DFT results

[DFT-PBEsol] SnGe2SiO8 (space group P2): average distance d_avg from Ge to the 6 nearest atoms = 1.910 Å